We ran HSE06 on LiTi2C in R3m and found that its enthalpy of formation is -0.4 eV/atom.

When Al5CaRh in P4/mmm, tetragonal is calculated with LDA, the cell volume per atom is 17 Å³ per atom.

We ran SevenNet-0+D3(BJ) (machine-learned potential) on SbOBr in P4/nmm and found that its enthalpy of formation is -1.2 eV/atom.

We ran AM05+U on AgCl6Cu in P312, trigonal and found that its electronic density of states near the Fermi level (within about 0.2 eV) is 1.054 states/eV per atom.

When In3PSe2Te2Zn in P1, triclinic is calculated with PBEsol, the cell volume per atom is 29 Å³ per atom.

We ran HSE06 on AuCuIn4 in P4/mmm, tetragonal (+1% biaxial strain in the (110) plane, other dimensions held) and found that its calculated bandgap is 0.0 eV.

When W3MoS4Te4 in P3m1 (-3% biaxial strain in the (0001) plane, other dimensions held) is calculated with PBEsol+DMFT, the calculated bandgap is 0.0 eV.

We ran PET-OMAD-S (machine-learned potential) on CdO6Zn5 in Pmm2, orthorhombic and found that its mean phonon thermal conductivity κph at a temperature of 300 K is 14.31 W m⁻¹ K⁻¹ and its direction-averaged lattice contribution to the thermal conductivity at 300 K with every element isotopically pure is 15.21 W m⁻¹ K⁻¹.